Simulation summary

Task: estimate the DFT-PBEsol result for In4AuSb5 (space group Imm2) (remark: without LO-TO splitting).
Answer: maximum zone-center phonon frequency (no LO-TO splitting) 170 cm-1